{"compound": "an O vacancy with added N near the interface of amorphous SiO2 on amorphous InGaZnO4", "system": "1.2 Å into the amorphous InGaZnO4 from interface 2", "method": "TASK", "remark": "one site in one model; the glass itself may hold the carrier; the same calculation in HSE06 missed its lab check", "trap energy ET − EV for the 0/-1 transition, with respect to the a-InGaZnO₄ valence band [eV]": 0.33}
{"compound": "carbon on the oxygen site with added fluorine near the interface of a-Al₂O₃ on a-InGaZnO₄", "system": "1.2 Å deep in a-InGaZnO₄, measured from interface 1", "method": "HISS", "remark": "one site in one model; a metastable level in HSE06; the glass itself may hold the carrier; includes a wider rearrangement of the stack; the same calculation in HSE06 missed its lab check", "trap energy ET − EV for the +2/+1 transition, with respect to the a-InGaZnO₄ valence band [eV]": 3.32}